Computed values

hexagonal Ru (P6_3/mmc), freestanding [0001]-oriented nanowire, 1.22 nm in diameter,, 37 atoms per unit cell, T = 300 K, transport along the wire axis
functional: PBEsol on rescaled r2SCAN geometries
remark: not checked against measurements; functionals differ widely on its moments; the k-mesh may miscount a channel; another spin state competes
Sharvin conductance: 11.1 G₀
ballistic conductance per unit area: 0.739 ×10¹⁵ S/m²
specific ballistic conductance (G/A) divided by its bulk value: 0.436
conductivity relative to bulk at the same constant relaxation time: 0.112
majority-spin fraction of the ballistic conductance: 51 %

tetragonal WSi2 (I4/mmm), freestanding [110]-oriented nanowire, 0.82 nm in diameter,, 18-atom W6Si12 repeat unit, axial transport at 300 K
functional: PBEsol + non-self-consistent spin-orbit coupling on rescaled r2SCAN geometries
remark: not checked against measurements; partly reconstructed from the ideal cut
Sharvin conductance: 2.72 G₀
ballistic conductance per unit area: 0.397 ×10¹⁵ S/m²
specific ballistic conductance (G/A) divided by its bulk value: 3.01
conductivity relative to bulk at the same constant relaxation time: 1.14